| compound | space group | system | functional | result |
|---|---|---|---|---|
| orthorhombic RbI3 (rubidium triiodide) | Pnma, orthorhombic | rubidium-site calcium, site fraction 1/8 | r2SCAN meta-GGA | length of lattice vector a 10.99 angstrom; b 6.754 angstrom; c-axis length 9.734 angstrom; mean distance between the dopant and its 10 nearest neighbours 3.699 angstrom; relative variation of the volume per atom -1.317 % |
| tetragonal tin(II) oxide | - | tin-site cobalt, site fraction 1/16 | r2SCAN+rVV10 | length of lattice vector a 3.782 angstrom; c-axis length 4.740 angstrom; mean distance between the dopant and its 4 nearest neighbours 1.990 angstrom; relative variation of the volume per atom -0.981 % |
| triclinic ZrSn3SSe7 | P1, triclinic | selenium-site chlorine (site 1 of 7), site fraction 1/14 | rVV10 | length of lattice vector a 3.881 angstrom; b 6.823 angstrom; c-axis length 12.73 angstrom; mean distance between the dopant and its 3 nearest neighbours 2.822 angstrom; relative variation of the volume per atom 0.851 % |
| monoclinic Cd5S3Te2 | Cm, monoclinic | - | r2SCAN meta-GGA | length of lattice vector a 7.480 angstrom; b 21.85 angstrom; c-axis length 4.346 angstrom |